Computed values

SiO$_{2}$ film on Si$_{3}$N$_{4}$, Si atom (bonded to 1 O at 1.62 Å and 3 N at 1.72 to 1.79 Å; bonded to the added O; 3.1 Å into the amorphous Si3N4 from the interface) at interstitial O (charge 0; 2.4 Å into the amorphous Si3N4 from the interface) in a stack by PBEsol ΔSCF on HSE06 geometries (remark: atoms' shifts narrowly missed their lab check; one small model of the interface; atoms move off their sites; the frozen core made Si's shifts 12% too large in test molecules) -> XPS binding-energy shift of Si 2p from the same atom's defect-free value 0.24 eV, initial-state Si 2p binding energy shift relative to the same atom in the defect-free structure 0.13 eV, core-hole screening contribution to the Si 2p shift with respect to the same atom in the absence of the defect 0.11 eV
HCOOH on Rh(111) with 9.9 preadsorbed F atoms per nm², 1.01 nm² cell by rev-vdW-DF2 -> smallest bond length between O of the adsorbate and Rh of the surface 2.06 angstrom, maximum O-C bond length within the adsorbate 1.28 angstrom, intra-adsorbate C–H bond length 1.10 angstrom, intra-adsorbate O–H bond length 1.03 angstrom